Simulation summary

Q: What does r2SCAN+rVV10 give for a free-standing (110) film of 8 cation layers cut from polar orthorhombic (Pca21) ZrO2 (polar axis c, at +3% biaxial strain, bare) (remark: this method missed its lab check)?
A: The change from the bulk in the spacing between cation layers 1 and 2 (counted from the surface, mean of both faces) is -20.7 %, the change from the bulk in the spacing between cation layers 2 and 3 (counted from the surface, mean of both faces) is 10.0 %, the change from the bulk in the spacing between cation layers 3 and 4 (counted from the surface, mean of both faces) is -7.5 % and the change from the bulk in the spacing between cation layers 4 and 5 (counted from the surface, mean of both faces) is 4.8 %.

Task: estimate the r2SCAN+rVV10 result for a free-standing (001) film of 6 cation layers cut from tetragonal (P42/nmc) HfO2 (indexed on a 3.6 × 3.6 × 5.2 Å cell, with 1 × (O added as a peroxide) on each face per 25 Å² cell) (remark: not checked against measurements; it may have no barrier to the lower form; only metastable).
Answer: change from the bulk in the spacing between cation layers 1 and 2 (counted from the face with the higher vacuum level) 0.0 %, change from the bulk in the spacing between cation layers 2 and 3 (counted from the face with the higher vacuum level) 0.5 %, change from the bulk in the spacing between cation layers 3 and 4 (counted from the face with the higher vacuum level) 0.4 %, change from the bulk in the spacing between cation layers 4 and 5 (counted from the face with the higher vacuum level) 0.6 % and change from the bulk in the spacing between cation layers 5 and 6 (counted from the face with the higher vacuum level) 0.8 %

Task: estimate the r2SCAN+rVV10 result for a freestanding (101)-oriented Hf0.5Zr0.5O2 thin film 4 cation layers thick, cut from the ferroelectric orthorhombic Pca2_1 phase (polar axis c, Hf and Zr in alternate planes, 1×2 cell, with 1 × (O²⁻ added on the positive face and O²⁻ taken off on the negative face) per 74 Å² cell) (remark: not checked against measurements; it may have no barrier to the lower form; only metastable).
Answer: change from the bulk in the spacing between cation layers 1 and 2 (counted from the polarization's positive face) -16.8 %, change from the bulk in the spacing between cation layers 2 and 3 (counted from the polarization's positive face) 7.9 % and change from the bulk in the spacing between cation layers 3 and 4 (counted from the polarization's positive face) -9.6 %